Computed values

* BeCdHgSe3 [P3m1]: PET-OMat-S (machine-learned potential) enthalpy of formation -0.42 eV/atom